Simulation summary

Q: What does DLPNO-CCSD(T)/CBS//B3LYP-D4 plus ωB97M-V/SMD solvation give for the process HF + SiCl(OSiH3)3 → SiFCl(OSiH3)2 + SiH3(OH) in the aqueous phase (undissociated molecules at 1 mol/L in pure water, no explicit solvent) (remark: checked against only a few measurements; the continuum hydrates HF too weakly)?
A: The ΔrG(25 °C) is -18.3 kJ mol⁻¹.

Q: What does r2SCAN-D4/SMD//B3LYP-D4 give for the process Si(OH)(CH3)(SiH3)2 + H2O2 → Si(OH)(CH3)(SiH3)(OSiH3) + H2O in the aqueous phase (undissociated molecules at 1 mol/L in pure water, no explicit solvent) (remark: checked against only a few measurements)?
A: The ΔrG(25 °C) is -522.1 kJ mol⁻¹.

Task: estimate the ωB97M-V/C-PCM//B3LYP-D4 result for the aqueous reaction H2O + [Si(OH)3(OAl(OH)3)]⁻ → Si(OH)4 + [Al(OH)4]⁻ (undissociated molecules at 1 mol/L in pure water, no explicit solvent) (remark: checked against only a few measurements).
Answer: ΔrG(25 °C) 31.6 kJ mol⁻¹

Task: estimate the LC-ωPBE-D3(BJ)/SMD//B3LYP-D4 result for the aqueous reaction HF + H14F2Si10 (SMILES F[Si]1(F)[SiH]2[SiH2][SiH]3[SiH2][SiH]([SiH2]2)[SiH2][SiH]1[SiH2]3) → H15F3Si10 (SMILES F[Si](F)(F)[SiH]1[SiH2][SiH]2[SiH2][SiH2][SiH2][SiH]([SiH2]2)[SiH2]1) (undissociated molecules at 1 mol/L in pure water, no explicit solvent) (remark: checked against only a few measurements; the continuum hydrates HF too weakly).
Answer: ΔrG(25 °C) -92.9 kJ mol⁻¹

Task: estimate the ωB97M-V/C-PCM//B3LYP-D4 result for the aqueous reaction NH2OH + Ge(OH)3(OGe(OH)3) → Ge(OH)3(ONH2) + Ge(OH)4 (undissociated molecules at 1 mol/L in pure water, no explicit solvent) (remark: checked against only a few measurements).
Answer: ΔrG(25 °C) 10.7 kJ mol⁻¹

Q: What does r2SCAN-D4/SMD//B3LYP-D4 give for the aqueous reaction H2O2 + GeF(SiH3)3 → H2O + GeF(SiH3)2(OSiH3) (undissociated molecules at 1 mol/L in pure water, no explicit solvent) (remark: checked against only a few measurements)?
A: The ΔrG(25 °C) is -429.5 kJ mol⁻¹.

Task: estimate the ωB97M-V/C-PCM//B3LYP-D4 result for the process H2O2 + Si(OH)3(SiH3) → H2O + Si(OH)3(OSiH3) in the aqueous phase (undissociated molecules at 1 mol/L in pure water, no explicit solvent) (remark: checked against only a few measurements).
Answer: ΔrG(25 °C) -549.1 kJ mol⁻¹

Task: estimate the PBE0-D3(BJ)/SMD//B3LYP-D4 result for the aqueous reaction H14F2Si10 (SMILES F[Si]1(F)[SiH]2[SiH2][SiH]3[SiH2][SiH]([SiH2]2)[SiH2][SiH]1[SiH2]3) + H2O2 → H14F2OSi10 (SMILES F[Si]1(F)O[SiH]2[SiH2][SiH]3[SiH2][SiH]([SiH2]2)[SiH2][SiH]1[SiH2]3) + H2O (undissociated molecules at 1 mol/L in pure water, no explicit solvent) (remark: checked against only a few measurements).
Answer: ΔrG(25 °C) -493.5 kJ mol⁻¹

Q: What does PBE0-D3(BJ)/SMD//B3LYP-D4 give for the process H2O2 + Ge(OH)3(OGeH3) → Ge(OH)3(OOH) + GeH3(OH) in the aqueous phase (undissociated molecules at 1 mol/L in pure water, no explicit solvent) (remark: checked against only a few measurements)?
A: The ΔrG(25 °C) is 20.2 kJ mol⁻¹.

Task: estimate the DLPNO-CCSD(T)/CBS//B3LYP-D4 plus ωB97M-V/SMD solvation result for the formation of Si(NH2)2(OSiH3)(OP(O)(OH)2) and SiH3(NH2) from Si(NH2)2(OSiH3)(NHSiH3) and H3PO4 in water (undissociated molecules at 1 mol/L in pure water, no explicit solvent) (remark: checked against only a few measurements).
Answer: ΔrG(25 °C) -57.2 kJ mol⁻¹

Q: What does LC-ωPBE-D3(BJ)/SMD//B3LYP-D4 give for the reaction H2O + As(OH)2(OAs(OH)2) → 2 As(OH)3 in aqueous solution (undissociated molecules at 1 mol/L in pure water, no explicit solvent) (remark: checked against only a few measurements)?
A: The ΔrG(25 °C) is -11.2 kJ mol⁻¹.

Task: estimate the DLPNO-CCSD(T)/CBS//B3LYP-D4 plus ωB97M-V/SMD solvation result for the aqueous reaction Si(CH3)(OSiH3)3 + NH2OH → Si(CH3)(ONH2)(OSiH3)2 + SiH3(OH) (undissociated molecules at 1 mol/L in pure water, no explicit solvent) (remark: checked against only a few measurements).
Answer: ΔrG(25 °C) 16.9 kJ mol⁻¹

Task: estimate the r2SCAN-D4/SMD//B3LYP-D4 result for the process Si(OH)2(CH3)(OSiH3) + H2O2 → Si(OH)2(CH3)(OOH) + SiH3(OH) in the aqueous phase (undissociated molecules at 1 mol/L in pure water, no explicit solvent) (remark: checked against only a few measurements).
Answer: ΔrG(25 °C) 23.1 kJ mol⁻¹

Task: estimate the PBE0-D3(BJ)/SMD//B3LYP-D4 result for the process CH3C(O)OOH + SiH(GeH3)(SiH3)2 → CH3COOH + Si(OH)(GeH3)(SiH3)2 in the aqueous phase (undissociated molecules at 1 mol/L in pure water, no explicit solvent) (remark: checked against only a few measurements).
Answer: ΔrG(25 °C) -387.8 kJ mol⁻¹

Q: What does LC-ωPBE-D3(BJ)/SMD//B3LYP-D4 give for the aqueous reaction H2O2 + GeH3(GeH3) → H2O + GeH2(OH)(GeH3) (undissociated molecules at 1 mol/L in pure water, no explicit solvent) (remark: checked against only a few measurements)?
A: The ΔrG(25 °C) is -354.0 kJ mol⁻¹.

Q: What does ωB97M-V/C-PCM//B3LYP-D4 give for the aqueous reaction H2O + SiCl(OSiH3)3 → SiH3(OH) + SiCl(OH)(OSiH3)2 (undissociated molecules at 1 mol/L in pure water, no explicit solvent) (remark: checked against only a few measurements)?
A: The ΔrG(25 °C) is 8.2 kJ mol⁻¹.

Task: estimate the ωB97M-V/SMD//B3LYP-D4 result for the aqueous reaction H2O + SiH(GeH3)3 → Si(OH)(GeH3)3 + H2 (undissociated molecules at 1 mol/L in pure water, no explicit solvent) (remark: checked against only a few measurements).
Answer: ΔrG(25 °C) -39.4 kJ mol⁻¹ and electronic energy change of the reaction -25.1 kJ mol⁻¹

Task: estimate the r2SCAN-D4/SMD//B3LYP-D4 result for the conversion of H3PO4 and SiH(OSiH3)3 to P(O)(OH)2(OSiH(OSiH3)2) and SiH3(OH) in aqueous medium (undissociated molecules at 1 mol/L in pure water, no explicit solvent) (remark: checked against only a few measurements).
Answer: ΔrG(25 °C) 14.5 kJ mol⁻¹

Task: estimate the PBE0-D3(BJ)/SMD//B3LYP-D4 result for the aqueous reaction HF + Si(OH)3(OSi(OH)2(NHSiH3)) → SiH3(NH2) + Si(OH)3(OSiF(OH)2) (undissociated molecules at 1 mol/L in pure water, no explicit solvent) (remark: checked against only a few measurements; the continuum hydrates HF too weakly).
Answer: ΔrG(25 °C) -64.0 kJ mol⁻¹

Q: What does DLPNO-CCSD(T)/CBS//B3LYP-D4 plus ωB97M-V/SMD solvation give for the aqueous reaction H3PO4 + Sn(OH)2(CH3)(OSn(OH)3) → Sn(OH)3(OP(O)(OH)2) + Sn(OH)3(CH3) (undissociated molecules at 1 mol/L in pure water, no explicit solvent) (remark: checked against only a few measurements)?
A: The ΔrG(25 °C) is -6.1 kJ mol⁻¹.

Task: estimate the LC-ωPBE-D3(BJ)/SMD//B3LYP-D4 result for the process Si(OH)2(NH2)(OSiH3) + H2O → Si(OH)3(NH2) + SiH3(OH) in the aqueous phase (undissociated molecules at 1 mol/L in pure water, no explicit solvent) (remark: checked against only a few measurements).
Answer: ΔrG(25 °C) 6.9 kJ mol⁻¹

Task: estimate the DLPNO-CCSD(T)/CBS//B3LYP-D4 plus ωB97M-V/SMD solvation result for the aqueous reaction SiH(OH)(CH3)(SiH3) + H2O2 → Si(OH)2(CH3)(SiH3) + H2O (undissociated molecules at 1 mol/L in pure water, no explicit solvent) (remark: checked against only a few measurements).
Answer: ΔrG(25 °C) -452.4 kJ mol⁻¹

Task: estimate the ωB97M-V/SMD//B3LYP-D4 result for HBr(aq) + Ga(OH)2(NHGa(OH)2(H2O))(H2O)(aq) → Ga(OH)2(NH2)(H2O)(aq) + GaBr(OH)2(H2O)(aq) (undissociated molecules at 1 mol/L in pure water, no explicit solvent) (remark: checked against only a few measurements).
Answer: ΔrG(25 °C) -84.9 kJ mol⁻¹ and electronic energy change of the reaction -73.1 kJ mol⁻¹

Task: estimate the r2SCAN-D4/SMD//B3LYP-D4 result for the process Si(NH2)2(SiH3)(NHSiH3) + H2O → SiH3(NH2) + Si(OH)(NH2)2(SiH3) in the aqueous phase (undissociated molecules at 1 mol/L in pure water, no explicit solvent) (remark: checked against only a few measurements).
Answer: ΔrG(25 °C) -43.4 kJ mol⁻¹